formula; system; theory; result
α-As2Se3; Bi_As, 4e position, CN = 3 (Se), average neighbour distance 2.43 Å; r2SCAN+rVV10; net atomic charge of Bi from Bader analysis, defect charge state 0 1.02 e
zincblende BAs; Bi_As; DFT (r2SCAN); net atomic charge of Bi from Bader analysis, defect charge state 0 0.36 e
aluminum antimonide; Bi-for-Al substitution; r2SCAN+rVV10; "net atomic charge of Bi from Bader analysis, defect charge state +2 0.20 e; net atomic charge of Bi from Bader analysis, defect charge state +1 0.27 e; net atomic charge of Bi from Bader analysis, defect charge state 0 0.34 e"